DFT results

When an O atom (bonded to 2 Ga and 1 Zn at 1.83 to 1.95 Å) in a-InGaZnO (In:Ga:Zn = 2:1:2) (pristine structure from quench run 4) is calculated with r2SCAN meta-GGA (remark: such values missed their lab check; a learned potential made the glass), the C_Q (e²qQ/h) of ¹⁷O is -4.41 MHz and the asymmetry parameter η of the electric field gradient tensor is 0.62.
When an O atom (neighbours Zn at 2.10 Å (which has 4 O), In at 2.15 Å (6 O), In at 2.18 Å (6 O), In at 2.32 Å (6 O); 2.55 Å from the defect) at interstitial H (charge -1; as H on metal; nearest metals Zn at 1.8 Å, In at 2.0 Å, Zn at 2.1 Å, Ga at 3.1 Å and Ga at 3.4 Å) in amorphous InGaZnO4 (cooled at 3 K/ps) is calculated with r2SCAN meta-GGA (remark: such values missed their lab check; a learned potential made the glass; usually not the lowest form at this charge; includes a lasting rearrangement of the glass), the C_Q (e²qQ/h) of ¹⁷O is 2.01 MHz and the asymmetry parameter η of the electric field gradient tensor is 0.70.
When an O atom (bonded to 1 In and 3 Zn; 3.05 Å from the defect) (the lower in coupling of 2 such) at an O vacancy (charge 0; the missing O was bonded to 1 In and 3 Zn; nearest metals Zn at 1.4 Å, Zn at 1.8 Å, In at 2.0 Å, Zn at 2.5 Å and Zn at 3.1 Å) in indium zinc oxide (amorphous, 1 In per 3 Zn) is calculated with LAK on r2SCAN geometries (remark: such values missed their lab check; a learned potential made the glass; the structure isn't a minimum in HSE06), the C_Q (e²qQ/h) of ¹⁷O is -1.83 MHz.
When an O atom (bonded to 3 In at 2.06 to 2.17 Å) in a-InGaZnO (In:Ga:Zn = 3:1:1) (pristine structure from quench run 1) is calculated with HSE06 on r2SCAN geometries (remark: such values missed their lab check; a learned potential made the glass), the C_Q (e²qQ/h) of ¹⁷O is 6.55 MHz.
When an O atom (bonded to 1 In, 1 Ga and 2 Zn; 3.69 Å from the defect) at interstitial H (charge +1; as a hydroxyl; nearest metals Ga at 2.5 Å, Zn at 2.6 Å, In at 2.7 Å, Zn at 2.8 Å and In at 3.0 Å) in a-InGaZnO (In:Ga:Zn = 2:1:1) is calculated with LAK on r2SCAN geometries (remark: such values missed their lab check; a learned potential made the glass; includes a lasting rearrangement of the glass), the C_Q (e²qQ/h) of ¹⁷O is 3.78 MHz.
When an O atom (bonded to 1 Ga and 3 Zn; 3.28 Å from the defect) at an O vacancy holding one H (charge +1; as H on metal; the missing O was bonded to 3 In and 1 Zn; nearest metals Zn at 1.8 Å, In at 2.1 Å, In at 2.5 Å, In at 2.6 Å and Zn at 3.6 Å) in amorphous In-Ga-Zn oxide (In:Ga:Zn = 3:1:2) is calculated with r2SCAN meta-GGA (remark: such values missed their lab check; a learned potential made the glass), the C_Q (e²qQ/h) of ¹⁷O is -1.96 MHz and the asymmetry parameter η of the electric field gradient tensor is 0.41.
When an O atom (bonded to 2 In and 1 Ga at 1.88 to 2.32 Å) in indium gallium oxide (amorphous, 1 In per 1 Ga) (pristine structure from quench run 1) is calculated with r2SCAN with semicore states (remark: such values missed their lab check; a learned potential made the glass), the C_Q (e²qQ/h) of ¹⁷O is 4.77 MHz.
We ran r2SCAN meta-GGA on an O atom (bonded to 4 In; 2.74 Å from the defect) at an O vacancy holding two H (charge +2; as one H on metal and a hydroxyl; the missing O was bonded to 4 In; nearest metals In at 2.1 Å, In at 2.2 Å, In at 2.3 Å, In at 2.7 Å and In at 3.6 Å) in a-InGaZnO (In:Ga:Zn = 4:1:1) (remark: such values missed their lab check; a learned potential made the glass; includes a lasting rearrangement of the glass) and found that its C_Q (e²qQ/h) of ¹⁷O is -1.31 MHz and its asymmetry parameter η of the electric field gradient tensor is 0.45.
When an O atom (bonded to 3 In; 3.07 Å from the defect) (the lower in coupling of 2 such) at an O vacancy holding one H (charge +1; as H on metal; the missing O was bonded to 4 In; nearest metals In at 1.9 Å, In at 2.2 Å, In at 2.3 Å, In at 2.5 Å and In at 3.7 Å) in amorphous In2O3 is calculated with HSE06 on r2SCAN geometries (remark: such values missed their lab check; a learned potential made the glass), the C_Q (e²qQ/h) of ¹⁷O is 4.08 MHz.
When an O atom (bonded to 1 In and 2 Ga at 1.91 to 2.14 Å) in amorphous In-Ga-Zn oxide (In:Ga:Zn = 4:2:3) (defect-free, quenched sample 5) is calculated with HSE06 on r2SCAN geometries (remark: such values missed their lab check; a learned potential made the glass), the C_Q (e²qQ/h) of ¹⁷O is 3.98 MHz.
When an O atom (bonded to 2 In and 2 Zn; 2.94 Å from the defect) at an O vacancy (charge 0; the missing O was bonded to 2 In and 3 Zn; nearest metals Zn at 1.7 Å, In at 2.0 Å, Zn at 2.2 Å, Zn at 2.6 Å and In at 2.6 Å) in amorphous In-Zn oxide (In:Zn = 1:1) is calculated with LAK on r2SCAN geometries (remark: such values missed their lab check; a learned potential made the glass), the C_Q (e²qQ/h) of ¹⁷O is -3.72 MHz.
When an O atom (bonded to 2 Ga and 1 Zn; 3.08 Å from the defect) at an O vacancy (charge 0; the missing O was bonded to 1 In, 1 Ga and 1 Zn; nearest metals Ga at 1.7 Å, In at 1.8 Å, Zn at 2.5 Å, Zn at 3.3 Å and Zn at 3.5 Å) in a-InGaZnO (In:Ga:Zn = 1:3:6) is calculated with HSE06 on r2SCAN geometries (remark: such values missed their lab check; a learned potential made the glass), the C_Q (e²qQ/h) of ¹⁷O is 5.53 MHz.
When an O atom (bonded to 3 In; 3.30 Å from the defect) at interstitial H (charge +1; as a hydroxyl; nearest metals Ga at 2.3 Å, In at 2.6 Å, In at 2.8 Å, In at 3.0 Å and In at 3.0 Å) in indium gallium oxide (amorphous, 3 In per 1 Ga) is calculated with r2SCAN meta-GGA (remark: such values missed their lab check; a learned potential made the glass), the C_Q (e²qQ/h) of ¹⁷O is 4.39 MHz and the asymmetry parameter η of the electric field gradient tensor is 0.58.
When an O atom (bonded to 3 Ga at 1.84 to 1.90 Å) in a-Ga2O3 (pristine structure from quench run 2) is calculated with r2SCAN meta-GGA (remark: such values missed their lab check; a learned potential made the glass), the C_Q (e²qQ/h) of ¹⁷O is 4.25 MHz and the asymmetry parameter η of the electric field gradient tensor is 0.33.
When an O atom (bonded to 2 In and 2 Zn; 3.42 Å from the defect) at an O vacancy (charge 0; the missing O was bonded to 3 In; nearest metals In at 1.8 Å, In at 1.9 Å, In at 2.3 Å, Zn at 3.1 Å and Zn at 3.2 Å) in indium zinc oxide (amorphous, 1 In per 5 Zn) is calculated with HSE06 on r2SCAN geometries (remark: such values missed their lab check; a learned potential made the glass), the C_Q (e²qQ/h) of ¹⁷O is 3.69 MHz.
We ran r2SCAN meta-GGA on an O atom (bonded to 1 In and 2 Zn; 3.82 Å from the defect) at interstitial H (charge -1; as H on metal; nearest metals Zn at 1.7 Å, In at 2.0 Å, Zn at 2.4 Å, Zn at 3.1 Å and Ga at 3.3 Å) in amorphous In-Ga-Zn oxide (In:Ga:Zn = 1:1:4) (remark: such values missed their lab check; a learned potential made the glass; usually not the lowest form at this charge) and found that its C_Q (e²qQ/h) of ¹⁷O is 4.42 MHz and its asymmetry parameter η of the electric field gradient tensor is 0.57.
We ran HSE06 on r2SCAN geometries on an O atom (bonded to 2 Ga and 1 Zn; 3.83 Å from the defect) at an O vacancy holding two H (charge 0; as two H on metals; the missing O was bonded to 2 In and 2 Zn; nearest metals Zn at 2.1 Å, Zn at 2.2 Å, In at 2.2 Å, In at 2.5 Å and Zn at 3.5 Å) in a-InGaZnO (In:Ga:Zn = 1:1:2) (remark: such values missed their lab check; a learned potential made the glass) and found that its C_Q (e²qQ/h) of ¹⁷O is 6.21 MHz.
We ran HSE06 on r2SCAN geometries on an O atom (bonded to 2 In and 1 Zn; 3.68 Å from the defect) at an O vacancy holding two H (charge +2; as one H on metal and a hydroxyl; the missing O was bonded to 2 In and 1 Ga; nearest metals Ga at 1.7 Å, In at 2.1 Å, Zn at 3.2 Å, In at 3.3 Å and Zn at 3.4 Å) in amorphous In-Ga-Zn oxide (In:Ga:Zn = 5:1:6) (remark: such values missed their lab check; a learned potential made the glass) and found that its C_Q (e²qQ/h) of ¹⁷O is 4.80 MHz.
We ran HSE06 on r2SCAN geometries on an O atom (bonded to 2 In and 1 Ga; 2.90 Å from the defect) at an O vacancy holding two H (charge +2; as one H on metal and a hydroxyl; the missing O was bonded to 2 In and 1 Ga; nearest metals Ga at 1.9 Å, In at 2.1 Å, In at 2.2 Å, Ga at 3.2 Å and Ga at 3.2 Å) in a-InGaZnO (In:Ga:Zn = 1:3:2) (remark: such values missed their lab check; a learned potential made the glass) and found that its C_Q (e²qQ/h) of ¹⁷O is 5.29 MHz.